Simulation summary

PET-MAD-S 1.6 (machine-learned potential) predicts that SnSi<sub>3</sub>Ge<sub>2</sub>C<sub>2</sub> (Cm, no. 8) (remark: doubtful: the cell and its end members may not have kept one structure) has a ΔE<sub>mix</sub> vs. Cm SnSi<sub>3</sub>Ge<sub>4</sub> and Cm SnSi<sub>3</sub>C<sub>4</sub> of 31.50 meV per atom. r2SCAN predicts that SnSi<sub>3</sub>Ge<sub>3</sub>C (Cm, no. 8) (remark: doubtful: the cell and its end members may not have kept one structure) has a ΔE<sub>mix</sub> vs. Cm SnSi<sub>3</sub>Ge<sub>4</sub> and Cm SnSi<sub>3</sub>C<sub>4</sub> of 130.1 meV per atom.